Calculated properties

With transition-state theory on rev-vdW-DF2//r2SCAN+rVV10, we obtain for the reaction O-Mn(C5H5)* + N2H4 → O-Mn(NHNH2)* + CpH (co-reactant's ligand exchange; following O-H* + MnCp2 → O-Mn(C5H5)* + CpH; the grafted Mn is bonded to one O and one OH of the surface) on hydroxylated α-cristobalite SiO<sub>2</sub>(101) with 4.9 single silanols per nm² (1.63 nm² surface cell) (remark: r2SCAN+rVV10 missed its lab check on barriers; the products lie above the transition state; the reference surface isn't in its lowest form) a log10 of the reaction rate per free site in s⁻¹ from the gas at 1 Torr and 100 °C of 1.9, a log10 of the reaction rate per free site in s⁻¹ from the gas at 1 Torr and 200 °C of 1.6, a log10 of the reaction rate per free site in s⁻¹ from the gas at 1 Torr and 300 °C of 1.5, a log10 of the reaction rate per free site in s⁻¹ from the gas at 1 Torr and 400 °C of 1.4, a base-10 logarithm of the rate constant (s⁻¹) at 100 °C, with the adsorbed state as the initial state of 1.9 and a base-10 logarithm of the rate constant (s⁻¹) at 200 °C, with the adsorbed state as the initial state of 4.1.